Task: estimate the MS-PBEl result for Sc₂PtPd(1 1 0) [#225] (13.8 Å thick film) (remark: doubtful: it includes the strain energy of another functional's geometry).
Answer: surface energy 1.28 J/m2

Q: What does vdW-DF3-opt1 give for Hf₂Nb₂CN₂ [#44]?
A: The density of states within about 0.2 eV of the Fermi level is 0.387 states/eV per atom.

Q: What does WC give for Sc4AlInSi4 [P4/m]?
A: The density of states within about 0.4 eV of the Fermi level is 0.412 states/eV per atom.

Q: What does optPBE-vdW give for orthorhombic lanthanum titanium trioxide(1 0 0) (8.4 Å thick film)?
A: The work function is 3.02 eV.